Calculated properties

## Ru(cymene) adsorbed on Ru(10-11), cymene: p-cymene
RPBE//rev-vdW-DF2 results
remark: the same calculation in rev-vdW-DF2 missed its lab check
E_form (ref. Ru(s), CH4(g), H2(g)): 9.77 eV

## CCHCHCCHCC adsorbate on Mo(110)
rev-vdW-DF2 results
remark: this method missed its lab check
formation energy (reference species: CH4(g), H2(g)): 5.74 eV

## F on O's site in amorphous InGaZnO4, at an O site originally bonded to Ga at 1.83 Å, Zn at 1.93 Å, Zn at 1.96 Å, Fermi level at the conduction band minimum, against ½F2 and ½O2
DD-PBE0 results
remark: a learned potential made the glass; not checked against measurements; one site in one model; the ion has left its site, so it's more like an interstitial near a neutral vacancy
charged-state formation energy (q = -1): 0.25 eV